Simulation summary

When SiFI(a) → SiF(a) + I(a) on Ti5Si3(0001)-Si/Ti is calculated with rev-vdW-DF2 (remark: this method missed its lab check; the program warned about an electronic state; the barrier may be far too high, as the top wasn't joined to the reactant; no saddle, as the path falls straight to the products), the energy of the proposed path's top above the adsorbed reactant is 0.69 eV.
When the reaction MoF4* → MoF3* + F* on Si-terminated Mo3Si(110) precovered with 17.7 Si per nm² (1.35 nm² cell) is calculated with r2SCAN+rVV10//rev-vdW-DF2 (remark: the same calculation in rev-vdW-DF2 missed its lab check on clean surfaces' barriers; the surface itself rearranges; the search may have missed a lower arrangement of the layer; no saddle, as the path falls straight to the products; the top lies below the separated reactants or products), the energy of the proposed path's top above the adsorbed reactant is -0.18 eV.
We ran RPBE//rev-vdW-DF2 on the reaction Sc(MeCp)3* → Sc(MeCp)2* + (MeCp)* on Al/Sc-terminated Al3Sc(111) precovered with 2.0 (MeCp) per nm² (simulation cell of 2.03 nm² in the surface plane) (remark: the surface itself rearranges; the barrier may be too high, as the path starts above the reactants' lowest state; the layer rearranges into a higher form than its reference, and a lower one may exist; no saddle, and the path may rise further; the reactant is unbound in this method, so this means little) and found that its energy of the proposed path's top above the adsorbed reactant is 1.21 eV.
When the reaction Mo(acac)3* → Mo(acac)2* + acac* on Mo(110) precovered with 1.1 acac per nm² (1.75 nm² cell, acac: acetylacetonate) is calculated with RPBE//rev-vdW-DF2 (remark: the layer rearranges into a higher form than its reference, and a lower one may exist; the barrier may be far too high, as the path may not begin at the reactant's lowest pose; close to its periodic image, so may depend on the cell's size; the search may have missed a lower arrangement of the layer; no saddle, and the path may rise further), the energy of the proposed path's top above the adsorbed reactant is 0.48 eV.
We ran optB88-vdW//rev-vdW-DF2 on the reaction Ni(iPr-amd)2* → Ni(iPr-amd)* + iPr-amd* on Al/Ni-terminated NiAl(110) precovered with 0.6 iPr-amd per nm² (1.64 nm² cell, iPr-amd: N,N'-diisopropylacetamidinate) (remark: the same calculation in rev-vdW-DF2 missed its lab check on clean surfaces' barriers; the layer rearranges into a higher form than its reference, and a lower one may exist; the barrier may be far too high, as the path may not begin at the reactant's lowest pose; the barrier may be far too high, as the top wasn't joined to the reactant; no saddle, as the path falls straight to the products) and found that its energy of the proposed path's top above the adsorbed reactant is 0.91 eV.
We ran rev-vdW-DF2 on SiBrI_ad → SiI_ad + Br_ad on the (010) facet of ScSi terminated by both Sc and Si (axis lengths c < a < b) (remark: this method missed its lab check; no saddle was found on the path; further bonds break past the saddle) and found that its energy of the proposed path's top above the adsorbed reactant is 0.17 eV.
When the decomposition of surface-bound CF3CHO to surface-bound CF3CO and hydrogen adatom on Ir(100) is calculated with RPBE//rev-vdW-DF2 (remark: no saddle was found on the path), the energy of the proposed path's top above the adsorbed reactant is 0.01 eV and the energy of the proposed path's top relative to the gas-phase reactant is -0.30 eV.
When the dissociation of Al(C2H5)3* into Al(C2H5)2* and C2H5* on the Al/Co-terminated CoAl(110) surface precovered with 17.6 Co atoms per nm² (simulation cell of 0.91 nm² in the surface plane) is calculated with r2SCAN+rVV10//rev-vdW-DF2 (remark: the same calculation in rev-vdW-DF2 missed its lab check on clean surfaces' barriers; the energy of spin polarization is rev-vdW-DF2's; an adsorbed state may be short-lived; it may split as it lands; the barrier may be far too high, as the path may not begin at the reactant's lowest pose; the barrier may be far too high, as the top wasn't joined to the reactant; the barrier may be too low, as DFT didn't follow the whole path; no saddle, as the path falls straight to the products; the slab's lower magnetic state isn't used), the energy of the proposed path's top above the adsorbed reactant is 0.37 eV.
We ran r2SCAN+rVV10//rev-vdW-DF2 on the reaction Cu(acac)* → Cu* + acac* on Al/Cu-terminated θ-CuAl2(101) (acac: acetylacetonate) (remark: the same calculation in rev-vdW-DF2 missed its lab check; the surface itself rearranges; no saddle, as the path falls straight to the products; the top lies below the separated reactants or products) and found that its energy of the proposed path's top above the adsorbed reactant is -0.09 eV.
We ran RPBE//rev-vdW-DF2 on Ru(PF3)5* dissociation into Ru(PF3)4* and PF3* on H-precovered Ru(0001) (7.5 H/nm²) (simulation cell of 1.59 nm² in the surface plane) (remark: the barrier may be too high, as the path starts above the reactants' lowest state; no saddle was found on the path; the reactant is unbound in this method, so this means little) and found that its energy of the proposed path's top above the adsorbed reactant is 2.53 eV.
When the surface reaction Si3H8* → SiH3SiHSiH3* + H* over NiSi(111) (Ni/Si termination) at an iPr-dad coverage of 0.6 per nm² (1.54 nm² cell, iPr-dad: 1,4-diisopropyl-1,4-diazabutadiene) is calculated with rev-vdW-DF2 (remark: this method missed its lab check on clean surfaces' barriers; an adsorbed state may be short-lived; getting through the layer probably has a higher barrier; no saddle, as the path falls straight to the products; the top lies below the separated reactants or products), the energy of the proposed path's top above the adsorbed reactant is -0.05 eV.
When the reaction SiH3N(CH3)2* → N(CH3)2* + SiH3* on Ru/Si-terminated CsCl-type RuSi(110) precovered with 6.2 CO per nm² (simulation cell of 0.97 nm² in the surface plane) is calculated with optB88-vdW//rev-vdW-DF2 (remark: the same calculation in rev-vdW-DF2 missed its lab check on clean surfaces' barriers; the surface itself rearranges; an adsorbed state may be short-lived; no saddle was found on the path), the energy of the proposed path's top above the adsorbed reactant is 0.60 eV.
We ran rev-vdW-DF2 on the reaction RhF6* → RhF5* + F* on Si-terminated MnP-type RhSi(011) (axes b < a < c) precovered with 12.6 Si per nm² (simulation cell of 1.58 nm² in the surface plane) (remark: this method missed its lab check on clean surfaces' barriers; the surface itself rearranges; the layer rearranges into a higher form than its reference, and a lower one may exist; an adsorbed state may be short-lived; it may split as it lands; the search may have missed a lower arrangement of the layer; no saddle was found on the path; further bonds break past the saddle) and found that its energy of the proposed path's top above the adsorbed reactant is 0.00 eV.
We ran rev-vdW-DF2 on the elementary step SiH4(ads) → SiH3(ads) + H(ads) on CO-precovered (5.7 nm⁻²) δ-Ni2Si(100) with Ni termination, indexed in the b < a < c setting (simulation cell of 1.05 nm² in the surface plane) (remark: this method missed its lab check on clean surfaces' barriers; the layer rearranges into a higher form than its reference, and a lower one may exist; it may split as it lands; no saddle was found on the path) and found that its energy of the proposed path's top above the adsorbed reactant is 0.06 eV.
When Si3H8* splitting into SiH3SiH2* and SiH3* on the (112) facet of tetragonal WSi2, Si-terminated, with 12.9 O per nm² preadsorbed (simulation cell of 1.24 nm² in the surface plane) is calculated with RPBE//rev-vdW-DF2 (remark: the surface itself rearranges; it may split as it lands; the layer rearranges into a higher form than its reference, and a lower one may exist; may include a further rebuilding of the surface; a lower path may have been missed; no saddle, and the path may rise further; the reactant is unbound in this method, so this means little), the energy of the proposed path's top above the adsorbed reactant is 2.75 eV.
When the reaction Al(C2H5)(Cp)* → Al(C2H5)* + (Cp)* on Al-terminated D023-ZrAl3(110) is calculated with optB88-vdW//rev-vdW-DF2 (remark: the same calculation in rev-vdW-DF2 missed its lab check; no saddle, as the path falls straight to the products; the top lies below the separated reactants or products), the energy of the proposed path's top above the adsorbed reactant is -0.07 eV.